Calculations on ordered Na2Se0.25S0.75 (Pm-3m) with hybrid DFT (HSE06) (remark: doubtful: it includes the strain energy of another functional's geometry) yield an energy of mixing ΔE_mix (reference states: Na2Se and Na2S, both in space group Fm-3m) of 3.637 meV per atom.